formula; system; theory; remark; result
hydroxylated monoclinic HfO2(-111), with 2.3 terminal OH and 2.3 bridging OH per nm²; "band of the Hf-O stretch of O bonded to Hf and Mo (mixed with the skeletal bend at Mo bonded to five O; the lower in wavenumber of 2 such; 3 modes per cell) at the reacting site after the step O-MoO2Cl* + H2O → O-MoO2(OH)* + HCl (earlier: MoO2Cl2 binds at O-H and loses Cl as HCl), 1.3 nm² cell"; r2SCAN+rVV10; "such values missed their lab check in r2SCAN+rVV10; the product may have lower forms; less sure, as it couples to atoms that were held"; "lower end of the band's harmonic frequency range 345 cm-1; highest harmonic frequency in the band 392 cm-1"
β-Si3N4(0001) surface terminated with 6.0 NH2 and 6.0 NH per nm²; "band of the antisymmetric Si-N stretch of NH bonded to two Si (mixed with the bend of NH bonded to two Si; 9 modes per cell), cell covering 1.5 square nanometres"; r2SCAN+rVV10; such values missed their lab check in r2SCAN+rVV10; "lower end of the band's harmonic frequency range 940 cm-1; highest harmonic frequency in the band 966 cm-1; harmonic vibrational frequency for an electric field normal to the surface 940 cm-1; harmonic vibrational wavenumber for polarisation in the surface plane 953 cm-1"
bare (0001)-oriented Ru; "band of the bend of CH bonded to two C, Pt and Ru (the 7th highest in wavenumber of 8 such; 2 modes per cell) at the reacting site after the step Pt(MeCp)Me3 → C9H15Pt* + H* (Pt(MeCp)Me3 dissociates at a C-H bond of the ring's methyl), cell covering 1.0 square nanometres"; r2SCAN+rVV10; "such values missed their lab check in r2SCAN+rVV10; the product may have lower forms"; "lower end of the band's harmonic frequency range 749 cm-1; highest harmonic frequency in the band 756 cm-1"
amorphous SiO2 surface with 2.1 trimethylsiloxy and 2.1 OH groups per nm²; "band of the antisymmetric Si-C stretch of CH3 bonded to Si (mixed with the rock of CH3 bonded to Si; 5 modes per cell), cell covering 1.5 square nanometres"; r2SCAN+rVV10; "such values missed their lab check in r2SCAN+rVV10; one small patch, and a learned potential made the glass; less sure, as it couples to atoms that were held"; "lower end of the band's harmonic frequency range 689 cm-1; highest harmonic frequency in the band 699 cm-1"
surface-hydroxylated α-Al2O3(0001) with bridge-bonded OH at an areal density of 15.3 nm⁻²; "band of the bend of OH bonded to two Al and Ru (the 3rd highest in wavenumber of 3 such; 2 modes per cell) at the reacting site after the step O-H* + Ru(EtCp)2 → O-Ru(EtCp)* + EtCpH, cell covering 1.4 square nanometres"; r2SCAN+rVV10; "such values missed their lab check in r2SCAN+rVV10; the product may have lower forms"; "lower end of the band's harmonic frequency range 890 cm-1; highest harmonic frequency in the band 900 cm-1; harmonic vibrational frequency for an electric field normal to the surface 896 cm-1; harmonic vibrational wavenumber for polarisation in the surface plane 890 cm-1"
otherwise H-covered Si(110); band of the antisymmetric deformation of SiH3 bonded to Si (2 modes per cell) at the reacting site after the step Si2H6(g) → Si2H5* + H* (at two bonded surface atoms (bare Si and bare Ge)), 1.3 nm² cell; r2SCAN+rVV10; the product may have lower forms; "lower end of the band's harmonic frequency range 941 cm-1; highest harmonic frequency in the band 952 cm-1; harmonic vibrational frequency for an electric field normal to the surface 941 cm-1; harmonic vibrational wavenumber for polarisation in the surface plane 948 cm-1"
bare (111)-oriented Ir; "band of the C-H stretch of CH bonded to two C and Ru (the higher in wavenumber of 2 such; 6 modes per cell) at the reacting site after the step Ru(EtCp)2 → C14H17Ru* + H* (Ru(EtCp)2 dissociates at a C-H bond of an ethyl's CH3), cell covering 1.0 square nanometres"; r2SCAN+rVV10; "such values missed their lab check in r2SCAN+rVV10; the product may have lower forms"; "lower end of the band's harmonic frequency range 3199 cm-1; highest harmonic frequency in the band 3228 cm-1"